Computed values

formula	space group	case	theory	remark	segregation energy per B atom from the bulk to the relaxed fracture surface (negative for an embrittler) [eV]	relative change in relaxed work of separation with respect to the pure crystal [%]	relaxed work of separation W_sep (both surfaces combined) [J m-2]
AlN	P63mc	cleavage through a sheet of B on Al sites in the (10-10) plane, wurtzite structure, 1.62 B per nm² or 1 per 4 primitive cells of the plane, neutral cell, cut between atomic planes 1.79 Å apart, with Al and N outermost on both sides	PBEsol on rescaled r2SCAN geometries	not checked against measurements; may depend on the slab's thickness	-2.18	-12.0	4.13